Simulation summary

| Compound | Space group | System | Method | Remark | Result | lab value |
|---|---|---|---|---|---|---|
| EuCdPb | P63mc | (11-20) surface, 7.5 Å film | HSEsol | - | calculated band-gap energy 0.00 eV | - |
| tetragonal copper cadmium germanium selenide | - | Te<sub>Se</sub> center, 1 out of 16 | HISS | - | calculated widest DOS gap near the Fermi level E<sub>F</sub> 1.373 eV; calculated HOMO-LUMO gap 1.373 eV | undoped Cu2CdGeSe4 (α, stannite type, I-42m): band gap 1.2 eV |
| Hg6TeSSe4 | Cm, No. 8 | - | PET-OMAD-S (machine-learned potential) | - | cell volume per atom 29.1 Å³ per atom | - |
| La<sub>2</sub>AlSi | Pmc2<sub>1</sub>, no. 26 | neutral Al<sub>La</sub> center (7-fold site), 32-atom supercell, elemental reference states | LDA | doubtful: it includes the strain energy of another functional's geometry | defect formation enthalpy ΔH<sub>f</sub> 2.12 eV | - |
| NaLi<sub>3</sub>B<sub>4</sub>C<sub>4</sub> | P-6m2, no. 187 | - | PBEsol | - | bulk modulus B 151 GPa | - |
| Zr<sub>3</sub>CoGe<sub>2</sub>(100) surface | Pnma, no. 62 | slab thickness = 5.3 Å | HSEsol | - | density of states N(E) averaged over approximately E<sub>F</sub> ± 0.2 eV 0.596 states/eV per atom | - |
| SrYCuS<sub>3</sub> | P2<sub>1</sub>/m, no. 11 | neutral V<sub>S</sub> center (next to 2 Sr and 3 Y), 36-atom host supercell | r2SCAN+D3(BJ)-ATM | - | total magnetic moment per cell 0.000 μ_B; largest atomic spin magnetic moment 0.000 μ_B | - |
| Sr<sub>4</sub>Ca<sub>3</sub> | - | thin film exposing the (110) face, t<sub>film</sub> ≈ 10 Å, surface ∥ parent {110}_cubic | PBEsol | - | density of states N(E) averaged over approximately E<sub>F</sub> ± 0.2 eV 1.337 states/eV per atom | - |
| Pd2Ni2SnGe | P-1 | - | MACE-MPA-0 (machine-learned potential) | - | cell volume per atom 15.2 Å³ per atom | - |
| Pt<sub>4</sub>Pd<sub>5</sub>In<sub>4</sub> | P-1, no. 2 | neutral V<sub>Pt</sub> center (site 1 of 2), 26-atom host supercell | HSE06 | - | density of states N(E) averaged over approximately E<sub>F</sub> ± 0.4 eV 0.327 states/eV per atom | - |
| Cd<sub>5</sub>Hg<sub>3</sub>Se<sub>4</sub>Te<sub>4</sub> | Pm, no. 6 | Ga<sub>Hg</sub> center (site 1 of 3), 1 out of 6 | r2SCAN | - | ΔE<sub>sub</sub> -0.07 eV | - |
| Bi4SeTe5 | C2/m | (010) surface, 6.5 Å film | HSE12 | doubtful: so small a gap may close between the k-points | calculated band-gap energy 0.08 eV | - |